DD-RSH-CAM run on SiS2 in P42/nmc finished: computed band gap E_g = 3.2 eV
r²SCAN+U run on Ni3Mn3V4O16 in R32 finished: G = 57 GPa, Young modulus = 148 GPa
r²SCAN+rVV10 run on Ba3Ag4Bi4 in Immm finished: net magnetization = 0.0 μB/atom
r2SCAN run on Mg3Pt5Be in P-62m, (11-20)-oriented surface finished: surface energy per unit area = 1.6 J m⁻²